{"formula": "fragmentation of surface-bound MoO(HCl)(NH) into surface-bound MoO(NH) and HCl on the (001) face of beta-Mo₂N terminated by molybdenum and nitrogen", "xc": "harmonic transition-state theory on RPBE//rev-vdW-DF2", "remark": "the barrier may be far too high, as the path may not begin at the reactant's lowest pose; only an estimate, as no saddle converged", "log10 of the forward rate constant in s⁻¹ at 200 °C": 2.6, "log10 of the forward rate constant in s⁻¹ at 300 °C": 4.3, "log10 of the forward rate constant in s⁻¹ at 400 °C": 5.5, "common logarithm of the rate constant of the back reaction in s⁻¹ per site, at 300 °C and unit coverages": 4.3}
{"formula": "interface-adjacent O vacancy for o-Hf₀.₅Zr₀.₅O₂(100) on a-SiO₂", "case": "0.7 Å from interface 2 in a-SiO₂, coordinated by 1 Hf and 1 Si", "xc": "HSE06", "remark": "one site in one model; this method missed its lab check", "Fermi contact coupling of 29Si at the atom carrying the most spin, charge state +1 [MHz]": -1040.0}
{"formula": "Ga-substituted wurtzite Al₀.₇₅Sc₀.₂₅N (8.33% cation-site substitution)", "case": "(0001) growth plane, +3% biaxial strain, disorder represented by a single quasi-random Al₃₂Sc₁₂Ga₄N₄₈ supercell", "xc": "r²SCAN+rVV10", "remark": "this method missed its lab check", "high-frequency relative permittivity ε∞ perpendicular to c": 4.96, "optical dielectric constant along the c-axis": 5.20}
{"formula": "hafnon (HfSiO₄)", "case": "N-for-O substitution, charge state -1", "xc": "r2SCAN", "2-atom average of the O net atomic charge (Bader) at 3.1 Å from the defect center [e]": -1.49, "q_Bader(Si) for one atom 3.3 Å from the defect center [e]": 3.19, "q_Bader(O) for one atom 3.4 Å from the defect center [e]": -1.48, "q_Bader(O) for one atom 4.2 Å from the defect center [e]": -1.49}
{"formula": "bare tungsten(110)", "case": "reaction Mo(CO)6 → Mo(CO)5* + CO* at a full inhibitor layer of (dimethylamino)trimethylsilane (bound by SiMe3(NMe2) → SiC5H14N* + ½ H2; 2.0 per nm²), lateral cell area 1.48 nm², under 10 Pa of gas", "xc": "transition-state theory on rev-vdW-DF2//r²SCAN+rVV10", "remark": "not checked against measurements; from a constrained structure, not a true saddle; the inhibitors move aside, over an unknown barrier; the rate leaves out the wait in a deeper state, so may be far too fast; the top may be a constrained point on the way into the layer; with estimated vibrations", "lg(r_net / s⁻¹) per site, competing pathways excluded, T = 150 °C": -0.2, "lg(r_net / s⁻¹) per site, competing pathways excluded, T = 250 °C": -0.6, "lg(r_net / s⁻¹) per site, competing pathways excluded, T = 350 °C": -0.8}
{"formula": "OH-terminated amorphous Ta₂O₅ (4.7 OH nm⁻²)", "case": "reaction [C2H5O]* + Ru(tmm)(CO)3 → [C2H5O]Ru(tmm)(CO)2* + CO (Ru(tmm)(CO)3 = tricarbonyl(trimethylenemethane)ruthenium) at a full inhibitor layer of ethanol (bound by EtOH + OH* → C2H5O* + H2O; 4.7 per nm²), less one molecule per cell,, lateral cell area 1.27 nm², under 10 Pa of gas", "xc": "transition-state theory on rev-vdW-DF2//r²SCAN+rVV10", "remark": "not checked against measurements; an unconfirmed saddle; one patch of a glass that a learned potential made; the slab has a lower form; with estimated vibrations", "log10[k(250 °C)/s⁻¹] for the adsorbed precursor state reacting": -5.6}
{"formula": "β-Si₃N₄(0001) covered with NH₂ (6.0 nm⁻²) and NH (6.0 nm⁻²)", "case": "band of the antisymmetric C-H stretch of CH3 bonded to C (2 modes per cell) at the reacting site after the step N-H* + Si(nPr)Cl3 → N-Si(nPr)Cl2* + HCl, simulation cell of 1.5 nm²", "xc": "rev-vdW-DF2", "remark": "the product may have lower forms", "average length of the bonds undergoing the stretching vibration [Å]": 1.103}
{"formula": "otherwise bare Si(001)-(2×1) strained −1.5% in plane", "case": "reaction SiH2Cl* → SiH2* + Cl* (decomposition of an adsorbed fragment; the group's Cl moves to a surface Si atom that is three or more bonds from its site, and its Si atom bonds to a surface Si atom that is two bonds from its site) at the two atoms of one dimer (Si-SiH2Cl and Si-Cl), surface supercell of 2.29 nm²", "xc": "HSE06-D3(BJ)//r²SCAN+rVV10", "remark": "not checked against measurements", "reaction energy for forming the product at the most favourable site found [eV]": -0.82}
{"formula": "Ta(CH3)3Cl adsorbed on Al-terminated Al3Ta(110)", "xc": "optB88-vdW//rev-vdW-DF2", "remark": "the same calculation in rev-vdW-DF2 missed its lab check", "ΔEf [Ta(s), CH₄(g), HCl(g), H₂(g) reference] [eV]": 0.00}
{"formula": "amorphous In-Ga oxide (In:Ga = 1:1)", "case": "In atom (bonded to 5 O; 3.91 Å from the defect) at an O vacancy (charge 0; the missing O was bonded to 4 In; nearest metals In at 1.7 Å, In at 2.1 Å, In at 2.5 Å, In at 2.6 Å and Ga at 3.8 Å)", "xc": "r2SCAN", "remark": "such values missed their lab check, which had only other elements; a learned potential made the glass; includes a lasting rearrangement of the glass", "¹¹⁵In nuclear quadrupole coupling constant (C_Q) [MHz]": -258, "asymmetry parameter η of the electric field gradient tensor": 0.31}
{"formula": "native copper oxide modeled as Cu₂O(100) with 5.6 bridging OH nm⁻²", "case": "reaction C6H11* + H2O → C6H12O + H* at a full inhibitor layer of 3-hexyne (bound by hexyne + H* → C6H11*; 2.8 per nm²), lateral cell area 1.43 nm², under 10 Pa of gas", "xc": "transition-state theory on optB88-vdW//r²SCAN+rVV10", "remark": "r2SCAN+rVV10 missed its lab check on layers' densities and losses; a higher saddle may lie on the way; with estimated vibrations", "lg(r_net / s⁻¹) per site, competing pathways excluded, T = 150 °C": -18.2, "lg(r_net / s⁻¹) per site, competing pathways excluded, T = 250 °C": -14.6, "lg(r_net / s⁻¹) per site, competing pathways excluded, T = 350 °C": -12.2, "lg(r_net / s⁻¹) per site, competing pathways excluded, T = 450 °C": -10.4}
{"formula": "wurtzite-type AlN with zinc substituted on 16.7% and vanadium on 8.33% of the cation sites", "case": "stress-free, one Al₃₆Zn₈V₄N₄₈ SQS, most favourable unconstrained ferroelectric reversal path identified in a cell of 48 f.u.", "xc": "LDA", "remark": "not checked against measurements", "transition-state energy for polarization switching, relative to the initial polar state [meV per formula unit]": 89.4}
{"formula": "InF₃(011̄2)", "case": "reaction In* + 3 F* + 2 pyridine(g) → In vacancy + InF3(py)2(g) (py = pyridine) at a top In atom (originally bonded to 6 F), cell area 1.17 nm²", "xc": "rev-vdW-DF2//r²SCAN+rVV10", "remark": "not checked against measurements", "overall energy of reaction per atom etched [eV]": 1.74}
{"formula": "gas-phase dissociation HfCl2(OiPr)⁻ → HfCl(OiPr)⁻ + Cl", "xc": "ωB97M-V//ωB97X-D3(BJ)", "remark": "not checked against measurements", "0 K dissociation energy [eV]": 5.30}
{"formula": "cubic InAs", "sg": "F4̄3m", "case": "Ag at an interstitial site, Δμi = 0 for all elements, relative to the elemental phases", "xc": "rev-vdW-DF2 with HSE06 band edges", "remark": "a lower state may be missing; not checked against measurements", "midgap formation energy [eV]": 0.86, "q minimizing the formation energy E_f(q) at EF = Eg/2 above the VBM [e]": 1}
{"formula": "CH₂CHC(O)CHCCC* → CH₂CC(O)CHCCC* + H* on Ir(211)", "xc": "r²SCAN+rVV10//rev-vdW-DF2", "remark": "not checked against measurements", "reaction energy relative to isolated adsorbed species, without coadsorbate interactions [eV]": 0.12}